1. LuScSi₂O₇ [C2, No. 5], neutral O vacancy defect (site 3 of 4), 33-atom cell: DFT-r2SCAN mean outward shift of the defect site's first shell of neighbours -0.294 Å, largest shift of a host atom 0.307 Å
2. ZrTiSi₄ [Amm2, No. 38], neutral Ti on the Zr site, 30-atom cell: DFT-PBE mean outward shift of the defect site's first shell of neighbours -0.047 Å, largest shift of a host atom 0.070 Å
3. Ge₂Si [Cm, No. 8], neutral Ge vacancy defect (next to 4 Ge), 30-atom cell: DFT-PBE mean outward shift of the defect site's first shell of neighbours -0.256 Å, largest shift of a host atom 0.388 Å
4. magnesium metagermanate [P1, No. 1], neutral O vacancy defect (site 3 of 6), 30-atom cell: DFT-PBE mean outward shift of the defect site's first shell of neighbours -0.029 Å, largest shift of a host atom 0.302 Å
5. Al₃B₅N₈ [Cm, No. 8], neutral B on the Al site (site 2 of 3), 32-atom cell: DFT-r2SCAN mean outward shift of the defect site's first shell of neighbours -0.146 Å, largest shift of a host atom 0.164 Å
6. ZrCuSiAs [P4/nmm], neutral Cu-on-Si antisite, 32-atom cell: DFT-PBEsol mean outward shift of the defect site's first shell of neighbours -0.003 Å, largest shift of a host atom 0.059 Å
7. ZrTaIr₂Si₂ [Pmn2₁, No. 31], neutral Zr vacancy defect, 24-atom cell: DFT-r2SCAN mean outward shift of the defect site's first shell of neighbours -0.053 Å, largest shift of a host atom 0.212 Å
8. Ga₄PAs₃ [R3m, No. 160], neutral P vacancy defect, 32-atom cell: DFT-PBEsol mean outward shift of the defect site's first shell of neighbours -0.108 Å, largest shift of a host atom 0.515 Å
9. Pt₁₀GaAlP₂ [Pmmm, No. 47], neutral P vacancy defect, 28-atom cell: DFT-PBEsol mean outward shift of the defect site's first shell of neighbours -0.043 Å, largest shift of a host atom 0.081 Å
10. PtZnGa2Al2 [R3m], neutral Pt-on-Zn antisite, 24-atom cell: DFT-PBEsol mean outward shift of the defect site's first shell of neighbours -0.033 Å, largest shift of a host atom 0.057 Å
11. Ga₆PAs₂Sb₃ [Pm, No. 6], neutral Ga vacancy defect (site 4 of 6), 24-atom cell: DFT-PBEsol mean outward shift of the defect site's first shell of neighbours -0.149 Å, largest shift of a host atom 0.296 Å
12. Cd₆S₅Se [P3m1, No. 156], neutral Se on the S site (site 5 of 5), 36-atom cell: DFT-r2SCAN mean outward shift of the defect site's first shell of neighbours 0.087 Å, largest shift of a host atom 0.108 Å